{"formula": "In5MgTe8", "sg": "C2", "xc": "r2SCAN+rVV10", "B/G": 3.57}
{"formula": "Mn2ZnO6", "sg": "P-31m", "xc": "r2SCAN+U", "B/G": 3.77, "speed of sound (transverse waves) [km/s]": 2.88, "average sound speed v_avg [km/s]": 3.25, "θ_Debye [K]": 453}
{"formula": "Cu3RuCa2Ge4", "sg": "P-4m2", "xc": "r²SCAN", "B/G": 2.35}
{"formula": "Nb3CaBa4O12", "sg": "Im-3m", "xc": "r²SCAN", "B/G": 1.85}
{"formula": "CrCo", "sg": "Pm-3m", "xc": "r²SCAN", "remark": "metallic, and in good metals electrons carry most of the heat", "B/G": 1.75, "longitudinal sound velocity [km/s]": 7.12, "speed of sound (transverse waves) [km/s]": 4.06, "average sound speed v_avg [km/s]": 4.51, "θ_Debye [K]": 597, "κph,min [W/(m K)]": 1.7}
{"formula": "Sn3AlSc5", "sg": "P63/mcm", "xc": "r²SCAN", "remark": "metallic, and in good metals electrons carry most of the heat", "B/G": 1.74, "longitudinal sound velocity [km/s]": 5.16, "speed of sound (transverse waves) [km/s]": 2.94, "average sound speed v_avg [km/s]": 3.27, "θ_Debye [K]": 347, "κph,min [W/(m K)]": 0.78}
{"formula": "Ir4LaSr", "sg": "F-43m", "xc": "r²SCAN", "B/G": 3.92}
{"formula": "Al4Ga3PtSr2", "sg": "P-4m2", "xc": "r²SCAN", "B/G": 2.82, "speed of sound (transverse waves) [km/s]": 2.08}
{"formula": "MnSbO4", "sg": "I41md", "xc": "r2SCAN+U", "B/G": 2.42, "longitudinal sound velocity [km/s]": 7.20, "speed of sound (transverse waves) [km/s]": 3.72, "average sound speed v_avg [km/s]": 4.16, "θ_Debye [K]": 557, "κph,min [W/(m K)]": 1.6}
{"formula": "PtTi3O", "sg": "I4/mcm", "xc": "r²SCAN", "B/G": 4.05}
{"formula": "Mn5CaO7", "sg": "P21/m", "xc": "r2SCAN+U", "B/G": 2.35, "longitudinal sound velocity [km/s]": 6.45, "speed of sound (transverse waves) [km/s]": 3.36, "average sound speed v_avg [km/s]": 3.76, "θ_Debye [K]": 500, "κph,min [W/(m K)]": 1.5}
{"formula": "Ca6PtSb2", "sg": "P-62m", "xc": "r2SCAN+rVV10", "B/G": 2.03, "longitudinal sound velocity [km/s]": 4.10, "speed of sound (transverse waves) [km/s]": 2.24, "average sound speed v_avg [km/s]": 2.49}
{"formula": "Zr3PbO8", "sg": "I-42m", "xc": "r²SCAN", "B/G": 4.26}
{"formula": "RuMnTi2", "sg": "P4/mmm", "xc": "r²SCAN", "B/G": 2.47}
{"formula": "Ir3Hf2Ca", "sg": "P4/mmm", "xc": "r²SCAN", "remark": "metallic, and in good metals electrons carry most of the heat", "B/G": 2.64, "longitudinal sound velocity [km/s]": 3.81, "speed of sound (transverse waves) [km/s]": 1.91, "average sound speed v_avg [km/s]": 2.15, "θ_Debye [K]": 242, "κph,min [W/(m K)]": 0.61}